formula & symmetry & system & method & remark & result \\
\hline
the reaction Ni(Me-amd)2(g) + 4 H2O2(g) → Ni(s) + 4 CO2(g) + 4 HCN(g) + 11 H2(g) & - & Me-amd: N,N'-dimethylacetamidinate & optB88-vdW//rev-vdW-DF2 & this method missed its lab check, putting depositions too far uphill & electronic energy of reaction -3.92 eV; ΔrG at 200 °C, pi = 1 bar for every gas -14.90 eV; ΔrG at 300 °C, pi = 1 bar for every gas -16.68 eV; ΔrG at 400 °C, pi = 1 bar for every gas -18.47 eV \\
cubic ZnSe & - & As substitutional on Se, spin-polarized, total moment 0 μB at charge state +1 and 1 μB at charge state 0 & hybrid DFT (HSE06) & such values missed their lab check & Franck–Condon shift dFC in charge state 0, from the geometry of charge state +1 2.34 eV \\
amorphous multicomponent oxide with In, Ga and Zn cations in a mole ratio of 1:1:2 & - & In atom (with a share of the trapped electrons; neighbours O at 2.11, 2.14, 2.29 and 2.30 Å; nearest metal Ga at 2.67 Å; 1.62 Å from the defect) at an O vacancy (charge 0; the missing O was bonded to 1 In, 1 Ga and 2 Zn; nearest metals Ga at 1.6 Å, In at 1.6 Å, Zn at 2.7 Å, Zn at 2.9 Å and Ga at 3.1 Å) & DFT (r2SCAN) & not checked against measurements; a learned potential made the glass; with the core hole its sign may differ & initial-state ΔBE(In 1s) vs. the In mean in the defect-free film 0.21 eV; initial-state contribution to the In 1s binding energy shift, referenced to the same atom with no defect present 0.25 eV \\
the second intermediate in the aqueous cleavage of the Si-N bond of Si(NH2)2(OH)-NHSiH3 (a cluster model of silicon nitride) by F⁻ & - & 6 further explicit waters, etchant at 1 mol/L, associative path; at this point: adduct & ωB97M-V/SMD//B3LYP-D4 & - & Wiberg bond index (WBI) for the Si-N bond to the departing group 0.35; IAO net charge q(Si) of the central atom 1.80 e; IAO partial charge of the leaving nitrogen atom -0.94 e; Si–F Wiberg index for the newly created bond 0.51 \\
gaseous Al(OH) & - & name: hydroxoaluminium & G0W0@ωB97X-D3(BJ)//ωB97X-D3(BJ) & - & ionization energy of occupied level 1, counted from the highest, degenerate levels grouped 9.0 eV \\
aqueous cleavage of the Si-Si bond of SiH(NH2)2-SiH3 (a cluster model of silicon-rich nitride) by water & - & neat H₂O, associative path, 3 added explicit H₂O & ωB97M-V/C-PCM//B3LYP-D4 & this method missed its lab check & maximum Gibbs energy rise from the reactants or any minimum to a later transition state at 25 °C 79.0 kJ mol⁻¹; per-bond log10 TST rate (rate in s⁻¹) in water alone at T = 25 °C -1.0 \\
rutile SnO2 & P42/mnm & Ir on Sn's site, net spin 1 μB at charge +2 and 2 μB at charge +1 & DFT (r2SCAN) & one charge would lose its carrier to a band; such energies were too low in their lab check & vertical emission energy for radiative electron capture at charge state +2 1.35 eV; vertical absorption energy for exciting a valence band electron to the defect at charge +2 0.43 eV \\
amorphous multicomponent oxide with In, Ga and Zn cations in a mole ratio of 2:1:3 & - & O atom (neighbours Ga at 1.84 Å (which has 4 O), Zn at 1.87 Å (4 O), In at 2.19 Å (6 O); 2.65 Å from the defect) at an O vacancy (charge +2; the missing O was bonded to 2 In and 1 Zn; nearest metals In at 2.3 Å, In at 2.5 Å, Zn at 2.8 Å, Ga at 2.9 Å and Ga at 3.0 Å), 1 eV smearing, energy calibration from the experimental ZnO peak position & r²SCAN with half a core hole & such values missed their lab check; a learned potential made the glass & O K-edge absorption threshold (taken at a cross-section of 0.25 Mb) 531.81 eV; O K-edge XAS intensity-weighted average energy (IWAE, 528–548 eV) 538.77 eV; O K-edge XAS peak position (1st of 3 peaks) 534.2 eV; O K-edge NEXAFS peak energy (2nd peak out of 3) 536.6 eV; position of the 3rd of 3 oxygen K-edge X-ray absorption peaks 544.9 eV \\
bare α-Al2O3(1-102) & - & etch step *OH + *OH → *O + H2O(g) (H2O forming from OH and a neighbouring OH; once the site has reacted with 2 HF), 1.22 nm² cell & rev-vdW-DF2//r²SCAN+rVV10 & not checked against measurements; other bonds change too; the initial surface may have a lower form & reaction energy (to the separated products, at the best site found) 2.18 eV \\
gaseous Mn(CO)(NH3) & - & name: ammine(carbonyl)manganese & ωB97M-V//ωB97X-D3(BJ) & not checked against measurements; spin-contaminated & adiabatic ionization energy (AIE) 5.41 eV \\
low-cristobalite SiO₂ (101) facet terminated by single silanols at 4.9/nm² & - & C atom (in C10H10LaO3; bonded to H, 2 C and La; C-C 1.42 to 1.51 Å, C-La 2.68 Å) of the adsorbed product of the step O-La(C5H5)2* + O3 → O-La(C5H5)(C5H5O3)* (earlier: LaCp3 binds at O-H and loses Cp as CpH), surface coverage 0.61 nm⁻² & r²SCAN+rVV10 & the product may have lower forms & d_C-H 1.09 Å; vertical offset Δz from the highest non-H atom of the pre-adsorption surface 2.6 Å \\
hydroxylated (-111) surface of monoclinic HfO₂ with 2.3 terminal OH/nm² and 2.3 bridging OH/nm² & - & band of the O-H stretch of OH bonded to Hf and Ru (one mode per cell) at the reacting site after the step O-H* + Ru(EtCp)(dmpd) → O-Ru(EtCp)* + Hdmpd (dmpd = 2,4-dimethylpentadienyl), cell area 1.3 nm² & rev-vdW-DF2 & such values missed their lab check in r2SCAN+rVV10; the product may have lower forms & harmonic wavenumber 3695 cm⁻¹ \\
aqueous-phase acidic hydrolysis of the silicon–nitrogen bond by H₃O⁺ in silicon nitride modeled as the SiF₃-N(SiH₃)₂ cluster & - & associative attack at 1 molar etchant, with 6 more water molecules included explicitly & PBE0-D3(BJ)/SMD//B3LYP-D4 & this method missed its lab check; probably too high, as the hydronium must stay beside the bond & free energy of the pre-reaction complex with respect to the isolated reactants at 25 °C 35.2 kJ mol⁻¹; activation free energy from the separated reactants to the first transition state (Si–O bond formation) at 25 °C 42.6 kJ mol⁻¹; Gibbs free energy of the first intermediate (adduct) relative to the separated reactants at 25 °C 25.1 kJ mol⁻¹; ΔG(separated reactants → adduct Int2) at 25 °C 26.1 kJ mol⁻¹; G(TS3, H transfer) − G(isolated reactants) at 25 °C 32.9 kJ mol⁻¹; Gibbs free energy change for forming the third intermediate (adduct) from the isolated reactants at 25 °C 15.6 kJ mol⁻¹ \\
gaseous SnCl2(py) & - & name: dichloro(pyridine)tin & binary-encounter-Bethe (BEB) theory on G0W0 levels//ωB97X-D3(BJ) & not checked against measurements & total electron ionization cross section at 70 eV 24.6 Å²; total electron ionization cross section at 100 eV 23.5 Å²; total electron ionization cross section at 200 eV 18.1 Å²; total electron ionization cross section at 500 eV 10.4 Å²; total electron ionization cross section at 1000 eV 6.22 Å² \\
amorphous multicomponent oxide with In, Ga and Zn cations in a mole ratio of 1:2:1 & - & O atom (bonded to 1 In and 2 Ga; 3.47 Å from the defect) at an O vacancy holding two H (charge 0; as two H on metals; the missing O was bonded to 1 In, 1 Ga and 1 Zn; nearest metals Zn at 1.8 Å, Ga at 2.1 Å, In at 2.6 Å, Ga at 3.1 Å and Ga at 3.2 Å) & DFT (r2SCAN) & not checked against measurements; a learned potential made the glass; with the core hole its sign may differ & initial-state ΔBE(O 1s) vs. the O mean in the defect-free film 0.07 eV; initial-state contribution to the O 1s binding energy shift, referenced to the same atom with no defect present 0.07 eV \\
cobalt cluster (n = 4) on a bare RuAl(110) substrate & - & lowest-energy structure found, unreacted with the surface & DFT-PBEsol & the same calculation in r2SCAN+rVV10 missed its lab check; a larger cell may hold a lower, longer shape & island binding energy per atom with respect to well-separated adatoms (> 0 if bound) 0.27 eV; detachment energy of one atom to an isolated adatom 0.69 eV; ΔE per atom relative to bulk metal 0.83 eV; per-atom atomisation energy of the adsorbed cluster into gas-phase atoms, leaving the clean slab 4.99 eV; splitting energy into 2-atom + 2-atom adsorbed clusters 1.13 eV \\
clean Rh(111) & - & ordered monolayer of the phosphonic acid C4H11O3P (R-PO(OH)2 → RPO3H* + ½ H2, R = butyl), 4.02 molecules/nm², 1 per cell & BEEF-vdW on rev-vdW-DF2 geometries & not checked against measurements & grafting energy per molecule from the vapour onto the ungrafted surface (favourable when negative) -1.16 eV; work function of the bare surface 5.36 eV \\
amorphous Ni60Al15C25 & - & melt-quenched, begun with parallel moments & DFT-PBEsol & some light atoms bonded to each other; a learned potential made the glass & rough Ni-derived fraction of the atom-projected DOS at the Fermi level 90 %; rough Al-derived fraction of the atom-projected DOS at the Fermi level 2 %; rough C-derived fraction of the atom-projected DOS at the Fermi level 8 % \\
Pt(111) with adsorbed CH₂N(CH₂)CH₂ & - & - & rev-vdW-DF2 & - & net charge of the adsorbed species by Bader analysis 0.22 e; work-function difference between the surface with and without the adsorbate, one adsorbate per 1.29 nm² -0.90 eV; upper end of the adsorbate's harmonic vibrational spectrum 3066 cm⁻¹ \\
gaseous cyclo[C(CHCHO)CHCHCHCH] & - & 10 Pa diluted in 100 Pa N₂ & unimolecular rate theory on ωB97M(2)//PBE0-D3(BJ) & the same calculation in ωB97M-V missed its lab check on main-group rates; faster routes may be missing & log10 of an upper bound on the total one-step unimolecular decomposition rate in s⁻¹ at 100 °C -26.7; log10 of an upper bound on the total one-step unimolecular decomposition rate in s⁻¹ at 200 °C -17.5; log10 of an upper bound on the total one-step unimolecular decomposition rate in s⁻¹ at 300 °C -11.4; log10 of an upper bound on the total one-step unimolecular decomposition rate in s⁻¹ at 400 °C -7.2; lower bound on decomposition temperature T_dec, defined by a total one-step unimolecular rate of 0.01 s⁻¹ 585 °C \\
AlN(0001), with three F for every four top Al atoms & - & surface Al atom (bonded to F and 3 N; 1.7 Å below the adsorbate-free surface's top heavy atom; one of 3 alike) beside intact adsorbed aniline, coverage 1.00 per nm² & PBEsol ΔSCF on r²SCAN+rVV10 geometries & its lab check passed, but had no case like this; the slab has an unscreened polarization field; the slab's own field lowers the top's lines by roughly 0.55 eV against the substrate's; a bond of the surface opens & Al 2p3/2 BE shift from the substrate signal -0.34 eV \\
indium zinc oxide (amorphous, 1 In per 3 Zn) & - & O atom (bonded to 1 In and 3 Zn; 2.56 Å from the defect) at an O vacancy with one H 2.2 Å away (charge -1; as H on metal; the missing O was bonded to 1 In and 3 Zn; the metals nearest to the vacant site are Zn at 1.6 Å, In at 1.9 Å, Zn at 2.1 Å, Zn at 2.2 Å and Zn at 3.2 Å) & DFT (r2SCAN) & not checked against measurements; a learned potential made the glass; the structure isn't a minimum in HSE06; it may ionize in a larger cell; metals trap two of the electrons, and in HSE06 such forms are almost never as stable as charge +1; without the cell's charged background, about 0.2 eV higher per unit of positive charge; with the core hole its sign may differ & initial-state ΔBE(O 1s) vs. the O mean in the defect-free film -0.17 eV; initial-state contribution to the O 1s binding energy shift, referenced to the same atom with no defect present -0.18 eV \\
gaseous VH(vinyl)3 & - & name: hydridotrivinylvanadium & ωB97X-D3(BJ) & - & lowest Hirshfeld spin population on one vinyl ligand 0.00; highest Hirshfeld spin population on one vinyl ligand 0.06 \\
β-Si₃N₄(0001) with 6.0 NH₂/nm² and 6.0 NH/nm² & - & band of the symmetric N-H stretch of NH2 bonded to Si (one mode per cell) at the reacting site after the step N-HfCl(NH2)2* + NH3 → N-Hf(NH2)3* + HCl (earlier: HfCl4 binds at N-H and loses Cl as HCl, then NH3 replaces the grafted group's Cl with NH2, releasing HCl (twice)), cell area 1.5 nm² & DFT-PBEsol & the product may have lower forms & avg. bond length (stretching bonds) 1.025 Å \\
hydroxylated MgO(111) (13.1 bridging OH/nm²) after OH → Br exchange at 1.1 sites per nm² & - & 0.92 nm² surface cell & RPBE//r²SCAN+rVV10 & - & vacuum-level shift ΔE_vac from the unmodified surface, with the slab-interior potential as reference 1.32 eV \\
zinc-blende ZnS & F-43m & Al on Zn's site, charge +1, atom: Zn with 4 S at 2.32 to 2.40 Å, 3.8 Å from the defect & r²SCAN ΔSCF & such values missed their lab check, which had only other elements & binding-energy shift of the Zn 2p photoemission peak from its position in the defect-free material 0.46 eV; Zn 2p BE shift due to initial-state effects, relative to the perfect lattice 0.45 eV; screening contribution to the Zn 2p binding-energy shift with respect to the pristine crystal 0.01 eV \\
La3Rh4Ge4 & Immm & r2SCAN structure, axes a < b < c & LAK & - & vF (Fermi-surface average) 3.88 ×10⁵ m/s \\
cubic GaAs & - & antisite Ga on the As sublattice complexed with an As-site vacancy, charge +2, spin 1/2, about Cs symmetry, nucleus: As with 4 Ga at 2.39 to 2.47 Å, 3.98 Å from the atom with the most spin, mean of 2 alike & hybrid DFT (HSE06) & probably depends on the cell's size; the isotropic part lacks core polarization; in a test radical the isotropic part was over 25% off the all-electron value & isotropic hyperfine coupling to arsenic-75 6.26 MHz; axial component T of the As-75 hyperfine tensor (A∥ = a_iso + 2T) 6.18 MHz \\
amorphous multicomponent oxide with In, Ga and Zn cations in a mole ratio of 3:2:1 & - & O atom (bonded to 1 In, 2 Ga and 1 Zn; 2.34 Å from the defect) at an O vacancy holding one H (charge -1; as H on metal; the missing O was bonded to 1 In, 2 Ga and 1 Zn; nearest metals Ga at 1.8 Å, Ga at 2.2 Å, In at 2.5 Å, Ga at 3.0 Å and Zn at 3.2 Å) & LAK on r²SCAN geometries & such values missed their lab check; a learned potential made the glass; it may ionize in a larger cell; metals trap two of the electrons, and in HSE06 such forms are almost never as stable as charge +1; includes a lasting rearrangement of the glass; the sign means little, as η is near 1 & C_Q (e²qQ/h) of ¹⁷O -3.06 MHz \\
rock salt GaN with Mg on 25% of the cation sites and W on 8.33% of the cation sites & - & stress-free, one quasi-random Ga32Mg12W4N48 cell & DFT (r2SCAN) & the same calculation in HSE06 missed its lab check & calculated E_gap (counting any defect levels) 1.79 eV \\
CH₂C(O)CHCC* → CH₂CCHCC* + O* on the Al-terminated NiAl(100) surface & - & - & optB88-vdW//rev-vdW-DF2 & the same calculation in rev-vdW-DF2 missed its lab check; no saddle was found on the path & Ea along the proposed path (from the adsorbed reactant) 0.70 eV \\
monoclinic ordered Sc₀.₁₂₅Al₀.₈₇₅N & #8 & Ir substitutional on Al, ordered-alloy cell, site 2a, N coordination number 4, mean interatomic distance to these N atoms 1.91 Å & DFT (r2SCAN) & - & Bader charge of the Ir atom in charge state +3 1.49 e; Bader charge of the Ir atom in charge state +2 1.34 e; Bader charge of the Ir atom in charge state +1 1.09 e; Bader charge of the Ir atom in charge state -2 -0.01 e; Bader charge of the Ir atom in charge state -3 -0.53 e; Bader charge of the Ir atom in charge state -4 -1.12 e \\